Calculated properties

We ran r²SCAN on a Ga atom (bonded to 4 O; 3.33 Å from the defect) at an O vacancy holding one H (charge +1; as H on metal; the missing O was bonded to 3 Ga and 1 Zn; nearest metals Ga at 1.8 Å, Ga at 2.0 Å, Ga at 2.4 Å, Zn at 2.6 Å and Ga at 3.6 Å) in amorphous oxide with a metal composition of In:Ga:Zn = 1:4:1 (remark: such values missed their lab check; a learned potential made the glass) and found that its quadrupole coupling C_Q of ⁷¹Ga is 11.3 MHz and its field-gradient asymmetry η is 0.64.
We ran HSE06 on r²SCAN geometries on a Ga atom (bonded to 5 O at 1.88 to 1.98 Å) in a-InGaO (In:Ga = 1:1) (defect-free, quenched sample 7) (remark: such values missed their lab check; a learned potential made the glass) and found that its quadrupole coupling C_Q of ⁷¹Ga is 8.7 MHz.
When a Ga atom (bonded to 4 O; 3.81 Å from the defect) at an O vacancy with two H 2.2 and 4.7 Å away (charge +2; as one H on metal and a hydroxyl; the missing O was bonded to 2 In, 1 Ga and 1 Zn; the metals nearest to the vacant site are Zn at 2.0 Å, Ga at 2.1 Å, In at 2.5 Å, In at 2.9 Å and Ga at 3.2 Å) in amorphous In-Ga-Zn oxide (In:Ga:Zn = 1:2:1) is calculated with r²SCAN (remark: such values missed their lab check; a learned potential made the glass), the quadrupole coupling C_Q of ⁷¹Ga is 15.2 MHz and the field-gradient asymmetry η is 0.89.
When a Ga atom (bonded to 4 O; to 5 O without the defect; 2.11 Å from the defect) at an O vacancy (charge 0; the missing O was bonded to 3 Ga; nearest metals Ga at 1.6 Å, Ga at 2.0 Å, Ga at 2.1 Å, In at 3.3 Å and Ga at 3.4 Å) in a-InGaO (In:Ga = 1:2) is calculated with LAK on r²SCAN geometries (remark: such values missed their lab check; a learned potential made the glass; includes a lasting rearrangement of the glass), the quadrupole coupling C_Q of ⁷¹Ga is -23.5 MHz.
We ran LAK on r²SCAN geometries on a Ga atom (bonded to 4 O; 3.38 Å from the defect) at an O vacancy holding two H (charge +2; as one H on metal and a hydroxyl; the missing O was bonded to 2 In and 2 Ga; nearest metals Ga at 1.9 Å, Ga at 2.4 Å, In at 2.5 Å, In at 3.0 Å and In at 3.4 Å) in amorphous oxide with a metal composition of In:Ga:Zn = 2:3:1 (remark: such values missed their lab check; a learned potential made the glass; the sign means little, as η is near 1) and found that its quadrupole coupling C_Q of ⁷¹Ga is -19.6 MHz.
We ran r²SCAN on a Ga atom (bonded to 5 O at 1.89 to 2.02 Å) in amorphous Ga2O3 (defect-free, quenched sample 6) (remark: such values missed their lab check; a learned potential made the glass) and found that its quadrupole coupling C_Q of ⁷¹Ga is -17.2 MHz and its field-gradient asymmetry η is 0.58.
When a Ga atom (bonded to 4 O; to 5 O without the defect; 3.58 Å from the defect) at interstitial H (charge -1; as H on metal; nearest metals In at 1.8 Å, Zn at 2.2 Å, In at 2.8 Å, In at 3.2 Å and In at 3.2 Å) in amorphous In-Ga-Zn oxide (In:Ga:Zn = 10:1:1) is calculated with r²SCAN (remark: such values missed their lab check; a learned potential made the glass; usually not the lowest form at this charge; includes a lasting rearrangement of the glass), the quadrupole coupling C_Q of ⁷¹Ga is 21.5 MHz and the field-gradient asymmetry η is 0.26.
When a Ga atom (bonded to 4 O and 1 H; to 4 O without the defect; 1.79 Å from the defect) at interstitial H (charge -1; as H on metal; nearest metals Zn at 1.7 Å, Ga at 1.8 Å, Ga at 2.7 Å, Zn at 2.8 Å and Zn at 3.0 Å) in a-GaZnO (Ga:Zn = 1:2) is calculated with r²SCAN (remark: such values missed their lab check; a learned potential made the glass; usually not the lowest form at this charge; includes a lasting rearrangement of the glass; the sign means little, as η is near 1), the quadrupole coupling C_Q of ⁷¹Ga is 4.2 MHz and the field-gradient asymmetry η is 0.99.
When a Ga atom (bonded to 5 O; 3.65 Å from the defect) at an O vacancy holding one H (charge -1; as H on metal; the missing O was bonded to 2 In and 2 Ga; nearest metals Ga at 1.6 Å, In at 2.1 Å, Ga at 2.2 Å, In at 2.8 Å and Zn at 3.4 Å) in amorphous In-Ga-Zn oxide (In:Ga:Zn = 3:2:1) is calculated with r²SCAN (remark: such values missed their lab check; a learned potential made the glass; it may ionize in a larger cell; metals trap two of the electrons, and in HSE06 such forms are almost never as stable as charge +1; the sign means little, as η is near 1), the quadrupole coupling C_Q of ⁷¹Ga is -6.1 MHz and the field-gradient asymmetry η is 0.94.
We ran LAK on r²SCAN geometries on a Ga atom (with a share of the trapped electrons; neighbours O at 1.87, 1.94 and 1.95 Å; nearest metal Zn at 2.33 Å; 5.92 Å from the defect) at interstitial H (charge -1; as a hydroxyl; nearest metals Zn at 2.3 Å, Ga at 2.4 Å, Zn at 2.9 Å, Ga at 2.9 Å and Ga at 3.1 Å) in a-GaZnO (Ga:Zn = 2:1) (remark: such values missed their lab check; a learned potential made the glass; metals trap two of the electrons; includes a lasting rearrangement of the glass) and found that its quadrupole coupling C_Q of ⁷¹Ga is -26.3 MHz and its field-gradient asymmetry η is 0.17.
When a Ga atom (bonded to 4 O; 3.60 Å from the defect) at an O vacancy (charge 0; the missing O was bonded to 1 In and 2 Ga; nearest metals Ga at 1.5 Å, Ga at 1.7 Å, In at 2.2 Å, Ga at 3.5 Å and Ga at 3.6 Å) in a-InGaO (In:Ga = 1:5) is calculated with LAK on r²SCAN geometries (remark: such values missed their lab check; a learned potential made the glass), the quadrupole coupling C_Q of ⁷¹Ga is 29.8 MHz.
We ran LAK on r²SCAN geometries on a Ga atom (bonded to 4 O; 2.83 Å from the defect) at interstitial H (charge -1; as H on metal; nearest metals In at 1.8 Å, Ga at 2.5 Å, Ga at 2.8 Å, Ga at 2.9 Å and Ga at 3.0 Å) in amorphous In-Ga oxide (In:Ga = 2:1) (remark: such values missed their lab check; a learned potential made the glass; usually not the lowest form at this charge; includes a lasting rearrangement of the glass) and found that its quadrupole coupling C_Q of ⁷¹Ga is 20.5 MHz.
We ran LAK on r²SCAN geometries on a Ga atom (with a share of the trapped electrons; neighbours O at 1.85, 1.85 and 1.94 Å; nearest metal Ga at 2.46 Å; 1.43 Å from the defect) at an O vacancy with one H 2.2 Å away (charge -1; as H on metal; the missing O was bonded to 2 Ga and 2 Zn; the metals nearest to the vacant site are Ga at 1.4 Å, Ga at 1.6 Å, Zn at 2.1 Å, Zn at 2.6 Å and Zn at 2.7 Å) in amorphous Ga-Zn oxide (Ga:Zn = 1:1) (remark: such values missed their lab check; a learned potential made the glass; metals trap two of the electrons; the sign means little, as η is near 1) and found that its quadrupole coupling C_Q of ⁷¹Ga is 16.7 MHz and its field-gradient asymmetry η is 0.92.
When a Ga atom (bonded to 4 O; 3.25 Å from the defect) at interstitial H (charge -1; as a hydroxyl; nearest metals Ga at 2.3 Å, Ga at 2.4 Å, Ga at 2.4 Å, Zn at 2.7 Å and Ga at 3.1 Å) in a-GaZnO (Ga:Zn = 5:1) is calculated with LAK on r²SCAN geometries (remark: such values missed their lab check; a learned potential made the glass; metals trap two of the electrons; includes a lasting rearrangement of the glass), the quadrupole coupling C_Q of ⁷¹Ga is 21.5 MHz.
We ran LAK on r²SCAN geometries on a Ga atom (bonded to 4 O; 3.63 Å from the defect) at an O vacancy (charge 0; the missing O was bonded to 2 In and 1 Zn; nearest metals In at 1.7 Å, In at 2.2 Å, Zn at 2.4 Å, In at 3.0 Å and In at 3.1 Å) in amorphous oxide with a metal composition of In:Ga:Zn = 2:1:3 (remark: such values missed their lab check; a learned potential made the glass; the sign means little, as η is near 1) and found that its quadrupole coupling C_Q of ⁷¹Ga is -15.3 MHz.
When a Ga atom (bonded to 4 O; 3.84 Å from the defect) at interstitial H (charge -1; as H on metal; nearest metals Zn at 1.7 Å, Zn at 2.0 Å, Zn at 2.4 Å, Zn at 2.5 Å and Zn at 2.9 Å) in a-GaZnO (Ga:Zn = 1:5) is calculated with LAK on r²SCAN geometries (remark: such values missed their lab check; a learned potential made the glass; usually not the lowest form at this charge), the quadrupole coupling C_Q of ⁷¹Ga is -12.2 MHz.
When a Ga atom (bonded to 5 O; 3.80 Å from the defect) at an O vacancy with one H 4.0 Å away (charge +1; as H on metal; the missing O was bonded to 1 In and 2 Zn; the metals nearest to the vacant site are Zn at 1.8 Å, In at 2.2 Å, Zn at 2.3 Å, In at 2.8 Å and Ga at 3.1 Å) in amorphous InGaZnO4 (cooled at 270 K/ps) is calculated with HSE06 on r²SCAN geometries (remark: such values missed their lab check; a learned potential made the glass; includes a lasting rearrangement of the glass), the quadrupole coupling C_Q of ⁷¹Ga is 14.2 MHz.
When a Ga atom (bonded to 4 O at 1.83 to 1.87 Å) in amorphous oxide with a metal composition of In:Ga:Zn = 5:1:6 (defect-free, quenched sample 5) is calculated with r²SCAN (remark: such values missed their lab check; a learned potential made the glass), the quadrupole coupling C_Q of ⁷¹Ga is 6.0 MHz and the field-gradient asymmetry η is 0.14.
We ran r²SCAN on a Ga atom (neighbours O at 1.82, 1.83 and 1.93 Å; H at 1.57 Å; nearest metal In at 3.13 Å; 1.57 Å from the defect) at an O vacancy holding one H (charge -1; as H on metal; the missing O was bonded to 1 In and 2 Ga; nearest metals Ga at 1.9 Å, Ga at 2.0 Å, In at 2.3 Å, In at 3.0 Å and Zn at 3.5 Å) in amorphous oxide with a metal composition of In:Ga:Zn = 2:1:1 (remark: such values missed their lab check; a learned potential made the glass; it may ionize in a larger cell; metals trap two of the electrons, and in HSE06 such forms are almost never as stable as charge +1) and found that its quadrupole coupling C_Q of ⁷¹Ga is 21.5 MHz and its field-gradient asymmetry η is 0.22.